Computed values

| Compound | System | Functional | ²⁷Al CQ [MHz] | net spin within the atom's Voronoi cell [electrons] |
|---|---|---|---|---|
| w-aluminium nitride | vacancy–Mg defect pair (Vac_N–Mg_Al), charge +1, spin 1/2, about Cs symmetry, nucleus: Al with 3 N at 1.82 to 1.83 Å, 3.6 Å from the atom with the most spin | PBEsol on HSE06 geometries | 27.0 | 0.097 |
| corundum (aluminum(III) oxide) | Ni interstitial (Niᵢ), charge +2, spin 1, about S6 symmetry, nucleus: Al with 6 O at 1.83 to 2.03 Å, 3.69 Å from the atom with the most spin, mean of 6 alike | PBEsol on HSE06 geometries | 2.63 | 0.003 |